Calculated properties

quadruple perovskite SrCu3Fe4O12 by r2SCAN → formation energy -1.44 eV/atom
(Sr0.875Ca0.125)2SiO4 (space group P2_1/c), random solid solution by r2SCAN → formation energy -3.29 eV/atom